| Formula | Theory | Remark | Result |
|---|---|---|---|
| gas-phase reaction MoF4 + NH3 → MoF3(NH2) + HF | transition-state theory on ωB97M-V//PBE0-D3(BJ) | not checked against measurements; the saddle lies below the separated products; the barrier from the reactants' complex may be much higher | common logarithm of the pseudo-unimolecular rate constant in s⁻¹ at 200 °C with the co-reactant at 100 Pa 0.7; common logarithm of the pseudo-unimolecular rate constant in s⁻¹ at 300 °C with the co-reactant at 100 Pa 1.2; common logarithm of the pseudo-unimolecular rate constant in s⁻¹ at 400 °C with the co-reactant at 100 Pa 1.5 |
| the gas-phase reaction Ga(NMe2)3 + HF → GaF(NMe2)2 + HNMe2 | transition-state theory on r²SCAN-D4//PBE0-D3(BJ) | not checked against measurements; the reactants first form a complex; the barrier from the reactants' complex may be much higher; at the collision or kT/h limit | common logarithm of the pseudo-unimolecular rate constant in s⁻¹ at 300 °C with the co-reactant at 100 Pa 6.9; common logarithm of the pseudo-unimolecular rate constant in s⁻¹ at 400 °C with the co-reactant at 100 Pa 6.9 |